DFT results

DFT (PBEsol) predicts that a sheet of PdNb2Te6 has an average DOS within approximately ±0.2 eV of the Fermi level of 0.303 states/eV per atom.
rev-vdW-DF2 predicts that NbPC (No. 166) (lattice fixed to that of CrPC) has an average DOS within approximately ±0.2 eV of the Fermi level of 0.429 states/eV per atom.
DFT (PBE) gives GeSb$_{2}$Se$_{2}$Te$_{2}$ (No. 166) (at 2 GPa) an average DOS within approximately ±0.2 eV of the Fermi level of 0.449 states/eV per atom.
DFT (r2SCAN) gives Ta$_{3}$Ti$_{2}$C$_{5}$ (No. 12) (+1.5% uniaxial deformation along [010]) an average DOS within approximately ±0.2 eV of the Fermi level of 0.286 states/eV per atom, a strain energy of 4.506 meV per atom and a uniaxial stress σ (positive in tension) of 9.013 GPa.
DFT (PBE) predicts that SnGe$_{7}$ (No. 25) has an average DOS within approximately ±0.2 eV of the Fermi level of 0.041 states/eV per atom.
DFT (PBEsol) predicts that VNbO$_{4}$ (No. 65) has an average DOS within approximately ±0.2 eV of the Fermi level of 0.566 states/eV per atom, a near-E$_{F}$ spin polarization of 82.07 %, a largest single-site spin moment (m$_{max}$) of 1.183 μB and a total energy with respect to the P21/c structure of 15.29 meV per atom.
DFT (PBEsol) predicts that Hf$_{4}$TiN$_{5}$ (No. 139) ((001) biaxial strain, ε = +1%) has an average DOS within approximately ±0.2 eV of the Fermi level of 0.353 states/eV per atom, a strain energy of 4.416 meV per atom and a mean biaxial stress (tension positive) of 6.451 GPa.
DFT (LDA) predicts that LaHgGa (No. 187) has an average DOS within approximately ±0.2 eV of the Fermi level of 0.776 states/eV per atom and an average band velocity magnitude at E$_{F}$ of 4.076 10⁵ m/s.
DFT (r2SCAN) predicts that Ge$_{5}$As$_{3}$ (No. 123) (P4/mmm configuration, 58% heteroatomic pairs) (remark: doubtful) has an average DOS within approximately ±0.2 eV of the Fermi level of 0.487 states/eV per atom.
DFT (LDA) gives TaWTe$_{4}$ (No. 187) an average DOS within approximately ±0.2 eV of the Fermi level of 0.518 states/eV per atom.
GFN1-xTB (tight binding) gives a free-standing 2D crystal of WS$_{2}$ (uniaxial strain ε$_{xx}$ = +6%, x ∥ shortest lattice vector) an average DOS within approximately ±0.2 eV of the Fermi level of 0.275 states/eV per atom, a strain energy of 23.39 meV per atom and a uniaxial membrane stress (negative in compression) of 4.096 N/m.
DFT (PBEsol) gives MnFe4Pd5 (P2/m) an average DOS within approximately ±0.2 eV of the Fermi level of 0.694 states/eV per atom, a near-E$_{F}$ spin polarization of -58.01 % and a largest single-site spin moment (m$_{max}$) of 3.593 μB.